Formula & Space group & Case & Method & Remark & Result \\
\hline
orthorhombic Ag₂HgGeSe₂Te₂ & No. 42 & (110) facet, 6.1 Å thick film & HSE06 & doubtful: the cells may differ in a second way, such as a distortion that only some of them made, so their differences needn't come from the stated change & theoretical band gap 1.7 eV \\
Ta2RuCo3 & P63/mmc & neutral Co vacancy, 36-atom cell & r2SCAN & - & density of states within about 0.4 eV of the Fermi level 1.086 states/eV per atom; spin polarisation near the Fermi level -11.92 %; net spin moment of the cell 24.52 μB; largest spin moment on one atom 1.711 μB \\
hexagonal Zr₂NiAsP & No. 194 & (112̄0) facet, 5.7 Å thick film & r2SCAN & - & mean distance to the nearest neighbour 2.458 Å; distance between the film's outermost nuclei 4.258 Å; shortest distance between two atoms 2.175 Å \\
zirconium sulfocarbide MAX phase & No. 194 & (112̄0) facet, 5.1 Å thick film & LDA & - & density of states within about 0.2 eV of the Fermi level 0.490 states/eV per atom \\
trigonal Au₄In₃Sb₃ & No. 156 & neutral gold vacancy (site 4 of 4), 30-atom supercell & PBEsol & - & density of states within about 0.4 eV of the Fermi level 0.373 states/eV per atom \\
tetragonal zinc carbodiimide & No. 122 & (110) facet, 9.3 Å thick film & HSE06 & - & mean distance to the nearest neighbour 1.394 Å; distance between the film's outermost nuclei 7.914 Å; shortest distance between two atoms 1.184 Å \\
TaAlCo2Cu2 & Imm2 & - & WC & - & density of states within about 0.4 eV of the Fermi level 0.767 states/eV per atom \\
cubic Au₄InSb & No. 216 & - & r2SCAN & - & density 13.76 g/cm³; mean distance to the nearest neighbour 2.956 Å; lattice constant a 7.909 Å; mean distance from Au to its 6 nearest neighbours 2.796 Å \\
tetragonal ordered Mg₂.₅Zn₀.₅Cu₂ & No. 123 & - & MACE-MPA-0 (machine-learned potential) & without LO-TO splitting & highest zone-center phonon 261 cm-1 \\
hexagonal zirconium(II) oxide & - & rhenium at the zirconium position (3-fold site), substituted fraction x = 1/18 & r2SCAN & - & density of states within about 0.4 eV of the Fermi level 0.240 states/eV per atom \\
cubic Ba₆ScPbO₂ & No. 225 & - & r2SCAN & - & density 5.454 g/cm³; mean distance to the nearest neighbour 2.992 Å; lattice constant a 11.05 Å; mean distance from Sc to its 12 nearest neighbours 3.907 Å; mean distance from Pb to its 12 nearest neighbours 3.907 Å \\
trigonal Nb₂MoSe₂Te₄ & No. 156 & bismuth at the tellurium position (site 3 of 4), substituted fraction x = 1/16 & rVV10 & - & substitution energy 0.9 eV \\
rhombohedral Au₄Zn & No. 166 & (101̄1) facet, 10.0 Å thick film & vdW-DF2 & - & theoretical band gap 0.0 eV \\
tetragonal YAlN₂ & No. 115 & neutral yttrium on the aluminum site, relative to the pure elements, supercell of 32 atoms & HSE06 & - & formation energy -0.8 eV \\
rhombohedral Sb₂Se₂Te & No. 166 & phosphorus at the antimony position, substituted fraction x = 1/14 & N12-SX & - & theoretical widest gap near the Fermi level 1.039 eV; theoretical gap between filled and empty levels 1.039 eV \\
rhombohedral CsBiSTe & No. 160 & - & HSE06 & - & elastic constant C44 18.21 GPa; Poisson's ratio (Hill average) 0.275; longitudinal speed of sound in a polycrystal 3.018 km/s; transverse speed of sound in a polycrystal 1.681 km/s; elastic Debye temperature 169.6 K \\
tetragonal Cu₂InAlS₄ & No. 121 & - & PET-MAD-S 1.6 (machine-learned potential) & - & shear modulus (Hill average) 27.95 GPa; Young's modulus (Hill average) 74.73 GPa; elastic constant C11 98.68 GPa; elastic constant C12 69.84 GPa; elastic constant C13 63.57 GPa; elastic constant C33 96.62 GPa \\
Co3Cu2Al2 & R3m & - & PBEsol & - & density of states within about 0.2 eV of the Fermi level 0.826 states/eV per atom; spin polarisation near the Fermi level -48.89 %; largest spin moment on one atom 1.690 μB \\
monoclinic Ba₂Ca₂Sn₂AsP₃ & No. 8 & - & r2SCAN & - & hole mass (harmonic mean over directions) 0.347 m_e; energy of mixing from BaCaSnAs2 and BaCaSnP2 in the Cmc21 structure 6.871 meV/atom \\
monoclinic MnCrF₅ & No. 15 & cadmium at the chromium position, 25% Cd doping & HSE06 & - & theoretical widest gap near the Fermi level 2.647 eV; theoretical gap between filled and empty levels 0.254 eV; net spin moment of the cell 28 μB; largest spin moment on one atom 4.420 μB \\
orthorhombic PuAl₄ & No. 74 & (100) facet, 4.4 Å thick film & r2SCAN+SOC & not the ground state & density of states within about 0.2 eV of the Fermi level 0.892 states/eV per atom; largest spin moment on one atom 5.253 μB; largest orbital moment on one atom, in size 1.466 μB \\
Ti2V2Mn & I4/mmm & (110) surface, 6.4 Å film & r2SCAN+rVV10 & doubtful & magnetic moment 0.4 μB/atom \\
hexagonal RuCoNi₂ & No. 187 & copper at the ruthenium position, 25% Cu doping & r2SCAN & - & density of states within about 0.4 eV of the Fermi level 1.043 states/eV per atom; spin polarisation near the Fermi level -46.67 %; net spin moment of the cell 15.34 μB; largest spin moment on one atom 2.049 μB \\
tetragonal ordered Ba₀.₅Sr₀.₅Po & No. 123 & - & r2SCAN & - & elastic Debye temperature 159.6 K \\
rhombohedral Ta₄VCrC₄ & No. 166 & neutral carbon vacancy (next to 3 Ta and 3 V), 40-atom supercell & PBEsol+DMFT & - & largest lasting moment of a d shell in the paramagnet 1.405 μB; largest instantaneous moment of a d shell 2.276 μB \\
rhombohedral VTiCN & No. 160 & oxygen at the nitrogen position (next to 6 Ti), substituted fraction x = 1/8 & PBEsol & - & substitution energy -1.6 eV \\
monoclinic Ca₂Cr₃O₈ & No. 12 & neutral calcium vacancy, relative to the pure elements, supercell of 26 atoms & HSE06 & doubtful: it includes the strain energy of another functional's geometry & formation energy 9.1 eV \\
trigonal Rb₃K₃Pd₃SiC₅ & No. 157 & close dopant pair & LC-ωPBE & doubtful: it includes the strain energy of another functional's geometry & interaction energy of the pair (negative for attraction) -1.323 eV \\
Cu3SbSe4 & I-42m & Ti substituting for Sb, 1 in 4 & r2SCAN & - & substitution energy -2.7 eV \\
Ca2ZrSnS6 & P21/c & - & PET-OMAD-S (machine-learned potential) & - & bulk modulus 66 GPa \\
hexagonal YHBrI & No. 186 & 2D sheet, 2-layer & mTASK & doubtful & electron affinity 1.6 eV \\
tetragonal MgScZr & No. 129 & (001) facet, 13.4 Å thick film & r2SCAN & - & surface energy 1.6 J/m2 \\